{"formula": "Ba2SbSnP", "sg": "P21/m", "case": "(010) surface, 9.2 Å film", "xc": "HSEsol", "computed Eg [eV]": 1.30}
{"formula": "HfMn4P2", "sg": "#136", "xc": "PBEsol", "formation energy from the elements [eV per atom]": -0.83}